Within DFT (PBEsol), VTiCN in P4/mmm (+2% [001] uniaxial strain) is found to have a strain averaged over the two transverse directions of -0.363 %.

Within DFT (PBEsol), ordered AlP0.5As0.5 in R3m (-1.5% [1-100] uniaxial strain) is found to have an E(ε) − E(0) of 1.763 meV per atom and a uniaxial stress (tension positive) of -1.698 GPa.

CdZn2O3 in Immm was studied in DFT (PBEsol), where its volume equals 10.9 Å^3/atom.

An atomically thin sheet of HgNbSeS2 was studied in HSE06@PBE, where its calculated band gap equals 2.25 eV.

Within HSE06@PBE, ordered In0.5Ga0.5S0.5Se0.5 in P3m1 (+3.6% biaxial strain parallel to (0001)) is found to have a calculated band gap of 0.00 eV.

Within DFT (PBE), monoclinic ZrO2 in P21/c (+2.25% biaxial strain in the (001) plane) (remark: doubtful) is found to have a directional harmonic mean hole mass ⟨1/m_h*⟩⁻¹ of 2.396 m₀.

Within DFT (PBE), NaLaZr2O6 in I-42m (-2% biaxial strain parallel to (001)) is found to have an E(ε) − E(0) of 9.931 meV per atom and a mean biaxial stress (tension positive) of -5.794 GPa.

Within GLLB-SC, a sheet of WS2 is found to have a calculated band gap of 2.69 eV.